{"compound": "gas-phase reaction Ta(OH)2F3 + H2O → Ta(OH)3F2 + HF", "method": "ωB97X-D3(BJ)", "bond length r(Ta–F) (reactant 1, reacting bond) [Å]": 1.89, "Mayer bond order (MBO) of the reactive Ta–F bond in the first reactant": 0.99, "first reactant's Hirshfeld charge on tantalum [e]": 0.96, "second reactant's reacting H–O bond length [Å]": 0.96, "Mayer's bond order for the reacting hydrogen-oxygen bond in the second-listed reactant": 1.00}
{"compound": "the product complex of the gas-phase ligand exchange TaH2F3 + AlH3 → TaH3F2 + AlH2F", "system": "singlet", "method": "ωB97X-D3(BJ)", "Ta–F distance (bond broken in the reaction) [Å]": 3.86, "Mayer bond order of the Ta–F bond broken in the reaction": 0.00, "Al–H distance (bond broken in the reaction) [Å]": 2.50, "Mayer bond order of the Al–H bond broken in the reaction": 0.04, "d(Ta–H) for the bond formed by the reaction [Å]": 1.75, "Mayer bond order (MBO) of the Ta–H bond created during the reaction": 0.95}